compound & space group & functional & remark & average electron effective mass [m₀] \\
\hline
AsCrF6 & R-3, No. 148 & DFT (PBEsol) & doubtful & 0.97 \\
CsBeAs & P4/nmm, No. 129 & DFT (PBEsol) & doubtful: two programs disagree under PBEsol & 0.17 \\